{"formula": "silicon carbide", "sg": "#194", "xc": "GFN1-xTB (tight binding)", "energy relative to the P3m1 structure [meV/atom]": 411.7}